Calculated properties

| crystal | case | functional | remark | result |
|---|---|---|---|---|
| gaseous Te(NMe2)2 | name: bis(dimethylamido)tellurium | ωB97M-V without VV10//ωB97X-D3(BJ) | - | net dipole moment 1.29 D |
| neutral Ar atom interacting with a neutral Cr atom in vacuum | most stable electronic state found, plus sign indicates excess positive charge on the Cr side | scalar-relativistic r2SCAN | - | net electric dipole at a pair distance of 3 Å -1.07 D |
| gaseous CCl3F3Si (SMILES FC(F)(F)[Si](Cl)(Cl)Cl) | from the crystal with space group C2/m, 2 formula units per primitive cell | rev-vdW-DF2 | - | permanent electric dipole moment (μ) 1.40 D; smallest harmonic vibrational wavenumber ν̃_min 40 cm^-1; mean bond length ⟨d(Si–Cl)⟩ 2.028 Å; mean bond length ⟨d(Si–C)⟩ 1.935 Å |
| neutral Be atom interacting with a neutral Zn atom in vacuum | most stable electronic state found, plus sign indicates excess positive charge on the Zn side | scalar-relativistic r2SCAN | - | net electric dipole at a pair distance of 1.4 Å 0.85 D; net electric dipole at a pair distance of 1.5 Å 0.85 D; net electric dipole at a pair distance of 1.6 Å 0.85 D; net electric dipole at a pair distance of 1.8 Å 0.45 D; net electric dipole at a pair distance of 2 Å 0.42 D; net electric dipole at a pair distance of 2.2 Å 0.41 D |
| gaseous XeF2 | - | PBE0-D3(BJ) | - | permanent electric dipole moment 0.00 D; HOMO level -9.86 eV; calculated HOMO–LUMO gap 6.95 eV; zero point energy 9.2 kJ mol⁻¹; standard molar entropy at 298 K 259 J/(mol K); harmonic frequency of the strongest IR band 568 cm^-1 |
| gaseous WO2(CH3)Cl | - | ωB97X-D3(BJ) | - | net dipole moment 2.96 D |
| gaseous PI | - | PBE0-D3(BJ) | - | permanent electric dipole moment 0.07 D; HOMO level -6.71 eV; calculated HOMO–LUMO gap 3.69 eV; zero point energy 2.3 kJ mol⁻¹; standard molar entropy at 298 K 256 J/(mol K); harmonic frequency of the strongest IR band 382 cm^-1 |
| gaseous TaCl2(OMe) | name: dichloro(methoxo)tantalum | ωB97M-V without VV10//ωB97X-D3(BJ) | spin-contaminated | net dipole moment 3.47 D |
| gaseous Se(NCO)2 | - | PBE0-D3(BJ) | - | permanent electric dipole moment 1.74 D; HOMO level -7.04 eV; calculated HOMO–LUMO gap 5.04 eV; zero point energy 69.3 kJ mol⁻¹; standard molar entropy at 298 K 376 J/(mol K); harmonic frequency of the strongest IR band 2290 cm^-1 |
| gaseous Al(SiH3)3 | name: tris(silyl)aluminium | ωB97M-V without VV10//ωB97X-D3(BJ) | - | net dipole moment 0.09 D |
| gaseous GeF(OH)3 | name: fluorotrihydroxygermane | ωB97M-V without VV10//ωB97X-D3(BJ) | - | net dipole moment 0.85 D |
| neutral Ar atom interacting with a neutral Fe atom in vacuum | most stable electronic state found, plus sign indicates excess positive charge on the Fe side | scalar-relativistic r2SCAN | - | net electric dipole at a pair distance of 3 Å -1.19 D |